Computed values

Crystal & Space group & Theory & min. optical phonon freq. at Γ (imag. as negative) [cm⁻¹] \\
\hline
Mo$_6$RuCo & Pm-3, no. 200 & DFT-PBEsol & 85.38 \\